compound  symmetry  method  result
tetragonal AlBe4Co5  P4/mmm  r2SCAN meta-GGA  volume 9 Å³ per atom
orthorhombic AgAl5S8  Pmma  HSE06 hybrid DFT  calculated band gap 2.5 eV